Computed values

1. pristine TiN(100), Mo atom (bonded to 5 Cl, and to N of the surface) of intact adsorbed MoCl5, surface coverage 0.86 nm⁻²: r2SCAN+rVV10 (remark: may be in another magnetic state) minimum bond distance r_min(Mo–Cl) 2.34 angstrom, Mo-Cl bond length (max) 2.45 angstrom, bond length between adsorbate Mo and surface N 2.24 angstrom, perpendicular height above the outermost heavy atom of the adsorbate-free substrate 2.3 angstrom